Calculated properties

Ba3ZrTi2O9 (barium zirconium titanium oxide) (space group Amm2) (+1% isotropic strain within the (001) plane) was studied in r2SCAN+D3(BJ)-ATM, where its elastic strain energy equals 2.933 meV per atom and its avg. in-plane stress (+ = tension) equals 3.437 GPa.
Cs2SeBr6 (space group Fm-3m) (-1.2% [111] uniaxial strain) was studied in MACE-MPA-0+D3(BJ) (machine-learned potential), where its elastic strain energy equals 0.322 meV per atom and its uniaxial stress (+ tensile, − compressive) equals -0.249 GPa.
MnNbAs2 (manganese niobium arsenide) (space group P-3m1) (-2% isotropic strain within the (0001) plane) was studied in MACE-MPA-0 (machine-learned potential), where its elastic strain energy equals 3.274 meV per atom and its avg. in-plane stress (+ = tension) equals -1.686 GPa.
Within SevenNet-l3i5 (machine-learned potential), MgCdSn2O6 (space group R3) (+2% biaxial strain in the (0001) plane) is found to have an elastic strain energy of 9.519 meV per atom and an avg. in-plane stress (+ = tension) of 5.927 GPa.